1. tetragonal HgAg2SiS4 (space group #121): DFT (r2SCAN) shear modulus 17 GPa, Young's modulus 46 GPa
2. cubic Mo2MgO4 (space group #227), u: 3.8, double counting: following, bands: pbesol, kelvin: 600: PBEsol+DMFT at 600 K with U = 3.8 eV, paramagnetic paramagnet's gap by DMFT 0.0 eV, paramagnet's largest lasting local moment along one axis by DMFT 1.45 μB, largest instantaneous local moment along one axis by DMFT 2.17 μB
3. orthorhombic CuTbSi2 (space group #63): DFT (r2SCAN) density 6.87 g/cm³, energy above competing phases 32 meV/atom, states at Fermi level 0.19 per eV per atom
4. Y2Co2Al (space group Immm), (013) surface: DFT (r2SCAN) surface energy 1.36 J/m²